Computed values

1. ordered In0.6Al0.4P [R3m, No. 160], (11-20)-oriented surface, film thickness 6.1 Å: PET-OMat-S (machine-learned potential) γ_surf 0.68 J m⁻²
2. Sc2YInAl2N6 [P1, No. 1], neutral Sc vacancy defect (Vac_Sc) (site 2 of 2), vs. pure elements, 36 atoms/cell: PBE formation energy E_f 9.06 eV
3. Bi2Te3 [R-3m, No. 166], isolated sheet, 1L: LDA electron affinity χ 4.64 eV [experiment: Bi2Te3 (R-3m): electron affinity = 5.2 eV]
4. Cu4Bi3SbS8 [Pm, No. 6]: r2SCAN computed band gap Eg 0.75 eV